indium gallium zinc oxide (space group R3m), Mn_In defect, ordered approximant, q = +1 defect with 3 unpaired e⁻ by DFT (r2SCAN) → on-site force constant of Mn along the softest direction 19.2 eV/Å², on-site force constant of Mn along the intermediate principal axis 23.7 eV/Å², maximum principal value of the onsite force-constant tensor Φii of the manganese atom 23.7 eV/Å²